Computed values

Task: estimate the HSE06 (partly with r2SCAN force constants) + T-matrix and Boltzmann transport result for an interstitial copper atom in bixbyite indium oxide (defects of charge +1, ignoring scattering from mobile carriers) (remark: the same calculation in r2SCAN missed its lab check on dopants that give free carriers; the defect's scattering is probably a little low).
Answer: κL at 300 K with 1 × 10¹⁷ defects/cm³ 12.7 W/(m K), κL at 300 K with 1 × 10¹⁸ defects/cm³ 12.6 W/(m K), lattice thermal conductivity (LTC) with 1 × 10^19 defects/cm^3 at T = 300 K 11.4 W/(m K) and phonon thermal conductivity at 300 K and a defect density of 1 × 10²⁰ cm⁻³ 7.96 W/(m K)